Crystal  Symmetry  System  Functional  Result
CoCuNi2  P-6m2  -  DFT (PBEsol)  DOS within ~0.2 eV of EF 1.159 states/eV per atom; average electron speed at the Fermi level 2.844 10⁵ m/s; spin polarisation near the Fermi level -70.18 %; largest atomic spin magnetic moment 1.687 μB; direction-averaged ωp 6.267 eV; basal-plane Drude plasma energy ħω_p 6.385 eV
IrPd  P-3m1  fixed NiPd cell  DFT (LDA)  DOS within ~0.2 eV of EF 0.932 states/eV per atom